1. GeTe, sheet: DFT-HSE06 E_vac − E_VBM 4.1 eV
2. La2TiFeO6 (space group P4/mmm): PET-OMat-S (machine-learned potential) lowest optical-branch frequency at the BZ center (negative for an imaginary mode) -74.45 1/cm
3. T′-Nd₂CuO₄, +1.8% shear deformation between [100] and [001]: SevenNet-0 (machine-learned potential) energy difference ΔE with respect to the unstrained lattice 0.466 meV per atom, shear stress 0.598 GPa
4. Ag₂CuIn (space group No. 156), at p = 2 GPa: DFT-r2SCAN density of states within about 0.4 eV of the Fermi energy 0.285 states/eV per atom
5. Mn₂RuPtSb₂ (space group No. 31): MACE-MPA-0 (machine-learned potential) average volume per atom 18 A^3/atom
6. Fe₂MnNiB₂ (space group No. 42): revPBE density of states within about 0.2 eV of the Fermi energy 0.597 states/eV per atom, spin polarization ratio near the Fermi energy 7.85 %, maximum local spin moment 2.329 μB
7. NbWS₃Te (space group No. 6), biaxially strained by +0.5% in the (001) plane: PBE+D3(BJ) energy difference ΔE with respect to the unstrained lattice 0.407 meV per atom, average of the two in-plane principal stresses (tension taken as positive) 1.024 GPa
8. NbSn₂ (space group No. 70), +1.2% axial strain in the [001] direction: vdW-DF2 density of states within about 0.4 eV of the Fermi energy 0.535 states/eV per atom
9. HfMoTiN₃ (space group No. 44), biaxially strained by +1% in the (001) plane: DFT-PBE average volume per atom 11 A^3/atom
10. Ge₃Si (space group No. 156), biaxially strained by -0.75% in the (0001) plane: DFT-r2SCAN (remark: without LO-TO splitting) highest optical phonon frequency at Γ 409 1/cm
11. ZrN (space group No. 216): DFT (LDA) electronic DOS g(EF) 0.350 states/eV per atom, average Fermi velocity 6.640 10⁵ m/s, energy relative to the rock-salt phase 453.3 meV per atom
12. PdIn (space group Pm-3m): DFT-r2SCAN average volume per atom 17 A^3/atom